{"compound": "Cu5PtLa2", "space_group": "Cmcm, No. 63", "method": "r2SCAN", "permittivity at 633 nm (ε1)": -5.6, "permittivity at 633 nm (ε2)": 13}
{"compound": "Hf4ScP5", "space_group": "R-3m, No. 166", "method": "r2SCAN", "permittivity at 633 nm (ε1)": 0.32, "permittivity at 633 nm (ε2)": 8.0}
{"compound": "Pd4Sc2CaGe4", "space_group": "Immm, No. 71", "method": "r2SCAN", "permittivity at 633 nm (ε1)": 9.5, "permittivity at 633 nm (ε2)": 18}
{"compound": "AlIn2Ir2NiZr3", "space_group": "Amm2, No. 38", "method": "r2SCAN", "permittivity at 633 nm (ε1)": 5.3, "permittivity at 633 nm (ε2)": 23}
{"compound": "PdPtIn2", "space_group": "Fm-3m", "method": "r2SCAN", "permittivity at 633 nm (ε1)": -2.0, "permittivity at 633 nm (ε2)": 5.8}
{"compound": "NiPt", "space_group": "P-6m2", "method": "r2SCAN", "permittivity at 633 nm (ε1)": -20, "permittivity at 633 nm (ε2)": 26}
{"compound": "Mo3Cu2YbO12", "space_group": "P21/m, No. 11", "method": "r2SCAN+U", "permittivity at 633 nm (ε1)": 5.5, "permittivity at 633 nm (ε2)": 1.6}
{"compound": "LaCa5S6", "space_group": "C2/m, No. 12", "method": "r2SCAN", "permittivity at 633 nm (ε1)": 3.0, "permittivity at 633 nm (ε2)": 0.31}
{"compound": "CuPd3La2P4", "space_group": "P-4m2, No. 115", "method": "r2SCAN", "permittivity at 633 nm (ε1)": 5.6, "permittivity at 633 nm (ε2)": 11}
{"compound": "Mg6IrPt5", "space_group": "P2/m", "method": "r2SCAN", "permittivity at 633 nm (ε1)": -12, "permittivity at 633 nm (ε2)": 17}
{"compound": "NiLa3N", "space_group": "Pnma, No. 62", "method": "r2SCAN", "permittivity at 633 nm (ε1)": -1.5, "permittivity at 633 nm (ε2)": 15}
{"compound": "ZnCo2Fe", "space_group": "P4/mmm, No. 123", "method": "r2SCAN", "permittivity at 633 nm (ε1)": -7.4, "permittivity at 633 nm (ε2)": 22}
{"compound": "Zn5Ta4", "space_group": "I4/mmm, No. 139", "method": "r2SCAN", "permittivity at 633 nm (ε1)": 5.9, "permittivity at 633 nm (ε2)": 18}
{"compound": "Ba3Cu3Zn8", "space_group": "Immm", "method": "r2SCAN", "permittivity at 633 nm (ε1)": -5.9, "permittivity at 633 nm (ε2)": 12}
{"compound": "CoY2C", "space_group": "Immm, No. 71", "method": "r2SCAN+rVV10", "permittivity at 633 nm (ε1)": -0.21, "permittivity at 633 nm (ε2)": 15}
{"compound": "ZnPd3Sr3", "space_group": "Cmcm, No. 63", "method": "r2SCAN", "permittivity at 633 nm (ε1)": -3.0, "permittivity at 633 nm (ε2)": 9.7}